First-principles data

Within PBEsol, Hg4Se3S (P-43m) is found to have a bulk modulus of 53 GPa.
YGaN₂ (No. 115) was studied in optB88-vdW, where its bulk modulus equals 127 GPa.
Within PBEsol, rhombohedral NaNbO₃ (No. 161) is found to have a bulk modulus of 117 GPa. Experiment gives NaNbO3 (Pbcm) a bulk modulus of 157.5 GPa (298 K).
Within PET-OMat-S (machine-learned potential), TaNbMoP₃ (No. 156) is found to have a bulk modulus of 195 GPa.